Within r²SCAN, rhombohedral K2Sn2O3 [R-3m] is found to have a bulk elastic modulus of 33 GPa. Within r2SCAN+rVV10, CuInGeSe4 [I-4] is found to have a bulk elastic modulus of 40 GPa. Within PBE, CaYB8 [Cmmm] is found to have a bulk elastic modulus of 161 GPa. Within PBE, TbAuGe [P63mc] is found to have a bulk elastic modulus of 93 GPa. Within r2SCAN+rVV10, K₃VSe₄ (potassium vanadium selenide) [#62] is found to have a bulk elastic modulus of 20 GPa. Within r2SCAN+rVV10, Cu₂PtCl₆ (copper platinum chloride) [#12] is found to have a bulk elastic modulus of 23 GPa. Within r²SCAN, SrCaCu₄O₄ (strontium calcium copper oxide) [#119] (non-spin-polarized) is found to have a bulk elastic modulus of 86 GPa. intermetallic ScOs₂ [#194] was studied in r²SCAN, where its bulk elastic modulus equals 252 GPa. Within r²SCAN, intermetallic HfTaV₃W [#186] is found to have a bulk elastic modulus of 201 GPa. Within r²SCAN, intermetallic YNiZn₄ [#187] is found to have a bulk elastic modulus of 105 GPa. Within r²SCAN, intermetallic La₂IrAu₃Ga₄ [#115] is found to have a bulk elastic modulus of 109 GPa. YCo₂B₂ (yttrium cobalt boride) [#70] was studied in PBE, where its bulk elastic modulus equals 175 GPa. TlHgAuTe₂ (thallium mercury gold telluride) [#62] was studied in r2SCAN+rVV10, where its bulk elastic modulus equals 33 GPa. DyNiO₃ (dysprosium nickel oxide) [#62] was studied in PBE, where its bulk elastic modulus equals 180 GPa. Li₆Cd₅Se₆S₂ [#115] was studied in r²SCAN, where its bulk elastic modulus equals 45 GPa. LuCrB₄ (lutetium chromium boride) [#65] (non-spin-polarized) was studied in r²SCAN, where its bulk elastic modulus equals 227 GPa.